polar orthorhombic Hf0.5Zr0.5O2 (space group Pca2_1) with 6.25% of the cations replaced by Mg and 12.5% by Ta, stress-free, one quasi-random Hf13Zr13Ta4Mg2O64 cell, single domain, axis 1 the long one and 3 along the polarization as counted from fluorite | r2SCAN+rVV10 (remark: not checked against measurements) | elastic constant C44: 88 GPa | elastic constant C55: 86 GPa | elastic constant C66: 125 GPa
bare zinc-blende ZnS(110), C atom (bonded to 2 O and C) of intact adsorbed acetic acid, coverage 0.82 per nm² | r2SCAN ΔSCF on r2SCAN+rVV10 geometries (remark: not checked against measurements) | initial-state part of the C 1s shift (relative to C bonded to 2 O and C in gaseous AcOH): 1.54 eV
the aqueous conversion of [Ba(C3H2O4)(H2O)8] (tricapped trigonal prismatic, singlet, ligand bound by 1 carboxyl O) to [Ba(C3H2O4)(H2O)7] (dodecahedral, singlet, ligand bound by 1 carboxyl O), balanced by liquid water; ligand, in any protonation state: malonate | r2SCAN-D4/SMD//B3LYP-D4 with no outer waters (remark: not checked against measurements) | standard Gibbs energy change at 25 °C: -15.3 kJ/mol
reaction Ir(C2H4)2(acac)* → Ir(CH3C(O)CC(CH3)O)(C2H4)2* + H* on Ir(111) precovered with 2.5 acac per nm², 1.61 nm² cell, acac: acetylacetonate | harmonic transition-state theory on optB88-vdW//rev-vdW-DF2 (remark: the same calculation in rev-vdW-DF2 missed its lab check on clean surfaces' barriers; the barrier may be far too high, as the path may not begin at the reactant's lowest pose; any barrier to entering the layer is left out; may be too fast, as any rise to the separated fragments isn't counted) | log10 of the reaction probability per collision from the gas (300 °C, if the layer doesn't block it): -10.9
clean C54-TiSi2(001), surface Ti atom (bonded to 7 Si, and to N and Ti of the adsorbate; 0.2 Å above the adsorbate-free surface's top heavy atom) beside reacted Ti(NEtMe)4 (split into C9H24N3Ti (on Si and Ti) and C3H8N (on Ti)), coverage 0.64 per nm² | PBEsol ΔSCF on r2SCAN+rVV10 geometries (remark: its lab check passed, but had no case like this; the thin slab distorts; the surface is metastable, as it has a lower form; other products may be lower) | core-level Ti 2p3/2 binding-energy shift (relative to the substrate's own line): 0.78 eV
SiH3SiHSiH3 adsorbed on Ru/Si-terminated CsCl-type RuSi(110) precovered with 14.4 Si per nm², 0.97 nm² cell | rev-vdW-DF2 (remark: the surface itself rearranges) | shortest bond from adsorbate Si to surface Si: 2.36 Å | longest Si-H bond length within the adsorbate: 1.51 Å | Si-Si bond length within the adsorbate: 2.35 Å
SiO2(101) (α-cristobalite, 4.9 single silanols/nm²), band of the torsion of OH bonded to Si (one mode per cell) at the reacting site before the step O-HfBr3* + H2S → O-HfBr2(SH)* + HBr (earlier: HfBr4 binds at O-H and loses Br as HBr), 1.6 nm² cell | r2SCAN+rVV10 (remark: such values missed their lab check in r2SCAN+rVV10) | harmonic wavenumber: 489 cm-1 | harmonic wavenumber with D in place of H: 351 cm-1
polar orthorhombic (Pca21) Hf0.25Zr0.75O2 with Al on 6.25% of the cation sites and compensating vacancies on 1.56% of the O sites, stress-free, one quasi-random Zr23Hf7Al2O63 cell, uniform polarization reversal with oxygen crossing the cation planes, through Pbcm | PBEsol (remark: the same calculation in r2SCAN+rVV10 missed its lab check; real films switch at far lower fields) | intrinsic coercive field from the path's steepest slope (forward): 16.9 MV/cm | intrinsic coercive field from the path's steepest slope (backward): 14.0 MV/cm